1. PbTe23S12O84 (space group P1): r2SCAN+rVV10 density 4.73 g/cm^3, decomposition energy (negative if stable) 20 meV atom⁻¹, cohesive energy 4.04 eV atom⁻¹
2. Tc3CO (space group P-3m1): r²SCAN density 9.17 g/cm^3, decomposition energy (negative if stable) 20 meV atom⁻¹, cohesive energy 6.38 eV atom⁻¹, DOS at E_F 0.19 per eV per atom
3. CoNaSi (space group P4/nmm): r²SCAN density 3.58 g/cm^3, cohesive energy 3.65 eV atom⁻¹, DOS at E_F 0.233 per eV per atom
4. Sn2LaBaSe (space group P4/nmm), spin-restricted: r2SCAN+rVV10 density 6.12 g/cm^3, cohesive energy 4.47 eV atom⁻¹, DOS at E_F 0.635 per eV per atom
5. Cr2V4N7 (space group P-6m2): r²SCAN density 6.26 g/cm^3, decomposition energy (negative if stable) 116 meV atom⁻¹, cohesive energy 5.54 eV atom⁻¹, DOS at E_F 0.15 per eV per atom
6. ZnO2 (space group Pnnm): r²SCAN density 5.50 g/cm^3, decomposition energy (negative if stable) 233 meV atom⁻¹, cohesive energy 3.25 eV atom⁻¹ [experiment: ZnO2 (Pa-3): density 5.5 g/cm³ (298 K)]
7. Ni5AlSe (space group P4/mmm): r²SCAN density 7.78 g/cm^3, decomposition energy (negative if stable) 198 meV atom⁻¹, cohesive energy 4.37 eV atom⁻¹, DOS at E_F 0.80 per eV per atom
8. Pd3NaAsP5 (space group C2/c): GGA-PBEsol density 5.54 g/cm^3